Relaxed structures from a DFT study of the reaction O-Zr(C5H5)(NMe2)2* + O3 → O-Zr(C5H5)(NMe2)(NMeCH2-OOOH)* (oxidant's insertion; following O-H* + ZrCp(NMe2)3 → O-Zr(C5H5)(NMe2)2* + HNMe2; the grafted Zr is bonded to two O of the surface) on hydroxylated monoclinic ZrO2(-111), with 4.5 bridging OH per nm²

They can include metastable forms and reference structures, such as a clean host or a free molecule. Learned potentials proposed many of the starting structures, and made any amorphous part.

A slab (C9H28N2O81Zr37), relaxed in r2SCAN+rVV10 with the first 45 atoms held:
157
Lattice="11.9703 0 0 -4.9808 11.1149 0 0 0 27.5" pbc="T T F"
H 0.136 2.003 6.001
H 6.455 5.707 6.001
H 0.808 9.414 6
H 7.439 2.71 6.131
H 1.79 6.416 6.131
H -3.862 10.115 6.135
O -0.314 2.757 6.399
O 6.005 6.461 6.4
O 0.357 10.167 6.4
O 7.946 3.331 6.665
O 2.297 7.037 6.664
O -3.355 10.739 6.665
O 10.665 0.424 7.316
O 5.014 4.129 7.315
O -0.636 7.834 7.316
O 4.15 0.677 7.63
O 8.146 0.699 7.563
Zr 9.684 2.355 7.648
O -1.501 4.382 7.631
O 2.496 4.404 7.561
Zr 4.033 6.059 7.648
O -3.154 8.109 7.562
O 4.819 8.087 7.63
Zr -1.617 9.764 7.648
Zr 3.741 2.632 8.046
Zr -1.91 6.337 8.046
Zr 4.411 10.042 8.046
Zr 6.226 0.108 8.101
Zr 0.575 3.813 8.1
Zr 6.894 7.518 8.101
O 1.75 2.014 8.175
O 8.07 5.719 8.178
O 2.42 9.424 8.178
Zr 0.501 0.4 8.405
Zr 6.821 4.106 8.405
Zr 1.17 7.811 8.405
O 5.89 2.14 8.743
O 0.24 5.845 8.743
O 6.559 9.55 8.743
O -0.659 2.231 9.026
O 5.661 5.936 9.027
O 0.01 9.641 9.027
O 8.57 3.07 9.241
O 2.919 6.775 9.241
O -2.731 10.48 9.24
O 3.786 2.995 9.98
O -1.857 6.689 9.995
O 4.471 10.431 9.983
O 6.676 0.184 10.311
O 1.02 3.9 10.314
O 7.356 7.583 10.333
O 0.251 0.317 10.544
O 6.567 4.02 10.538
O 0.912 7.726 10.545
Zr 5.564 2.027 10.842
Zr -0.095 5.736 10.853
Zr 6.21 9.454 10.867
O 4.926 7.871 11.039
O 4.253 0.464 11.081
O -1.404 4.169 11.083
Zr -0.27 2.334 11.171
Zr 6.041 6.027 11.166
Zr 2.971 7.265 11.245
Zr 0.402 9.743 11.174
Zr 8.617 3.524 11.281
Zr -2.67 10.952 11.259
O 9.755 1.734 11.422
O 4.075 5.445 11.368
O -1.574 9.128 11.399
Zr 8.451 0.16 11.588
Zr 2.777 3.881 11.563
Zr -2.873 7.552 11.575
O 1.798 1.862 11.87
O 8.112 5.523 11.927
O 2.486 9.296 11.862
O 7.301 1.986 12.069
O 1.639 5.705 12.105
O -3.994 9.406 12.1
O 4.56 2.989 12.399
O 5.232 10.335 12.44
O -1.09 6.634 12.46
O -0.234 2.786 13.211
O 6.058 6.399 13.2
O 0.426 10.071 13.192
O 3.311 7.332 13.379
O -2.344 11.04 13.492
O 8.934 3.559 13.573
O 8.18 0.083 13.704
O 2.426 3.756 13.656
O -3.233 7.446 13.658
Zr 1.533 1.761 13.993
Zr 2.187 9.166 13.995
Zr 7.802 5.435 14.051
O 0.243 0.177 14.284
Zr 2.112 5.794 14.315
O 0.91 7.587 14.327
Zr -3.629 9.445 14.251
O 5.674 1.425 14.43
Zr 7.648 1.998 14.408
Zr 4.542 3.253 14.354
Zr -1.096 7.045 14.4
O 6.576 3.837 14.525
Zr 5.252 10.658 14.481
O 6.409 8.827 14.585
Zr -1.235 3.646 14.816
O 4.145 5.216 14.794
Zr 4.944 7.232 14.767
Zr -0.614 10.982 14.834
O 0.172 5.228 14.868
O -1.657 8.976 14.972
O 3.268 1.798 15.147
O -2.332 5.489 15.058
O 3.972 9.136 15.066
O 9.865 1.613 15.19
O 0.535 2.63 15.702
O 1.223 10.035 15.668
O 6.714 6.333 15.758
O 2.984 6.844 16.033
H 1.103 3.202 16.225
H 7.244 6.903 16.326
H 1.624 10.674 16.274
O 7.604 1.58 16.391
H 2.51 7.603 16.393
O -3.926 10.183 16.462
H 0.256 0.9 16.79
N 5.669 10.649 16.877
O -0.949 11.005 16.895
H 3.585 0.719 17.096
H 8.193 4.377 17.099
H 5.994 8.57 17.062
N 10.149 3.535 17.209
C 7.02 11.01 17.153
Zr 9.317 1.446 17.274
O -3.464 9.055 17.325
H -2.487 5.549 17.378
H 4.345 9.092 17.413
C 5.391 9.362 17.523
C 9.144 4.536 17.613
H -0.017 4.618 17.569
H -1.811 9.992 17.647
C -0.612 3.802 18.005
H 0.027 2.919 18.084
O -2.549 9.565 18.236
H -4.666 10.9 18.207
H 5.659 9.375 18.586
H 6.511 0.675 18.727
H 8.963 4.488 18.692
H -0.873 4.113 19.021
C 7.504 0.886 19.097
H 3.47 10.005 19.099
C 3.562 11.067 19.247
C 8.012 2.158 19.414
H 7.454 3.08 19.375
C 9.702 0.644 19.691
C 9.367 2.006 19.801
H 10.656 0.201 19.939
H 10.02 2.79 20.15
